crystal  symmetry  method  result
cubic perovskite Cl₃PbRb  -  r²SCAN+rVV10, harmonic  minimum optical phonon frequency at q = 0 (r2SCAN, imaginary given as negative) -40 cm⁻¹; highest q = 0 phonon frequency from the analytic part of the r2SCAN dynamical matrix 148 cm⁻¹; r2SCAN frequency of the softest cell-doubling mode (imaginary shown as negative) -63 cm⁻¹; largest-magnitude imaginary frequency in the r2SCAN phonon spectrum (shown as negative, 0 if none) -63 cm⁻¹; phonon cutoff frequency from r2SCAN 278 cm⁻¹
rhombohedral C₂GeHf₃(101̄4)  R3̄m  r2SCAN meta-GGA  surface formation energy 1.93 J/m^2
triclinic C₁₄H₆N₆Se  P1  G0W0@r²SCAN, before the exciton  theoretical Eg (G0W0, no excitonic correction) 1.67 eV
cubic Al₅Mn₃Ni₈(110)  Pm3̄m  r2SCAN meta-GGA  surface formation energy 1.84 J/m^2